crystal	space group	method	mean Ca-site bond distance (CN = 18) [Å]
monoclinic CaMg2Al2	Cm	DFT-PBE	3.683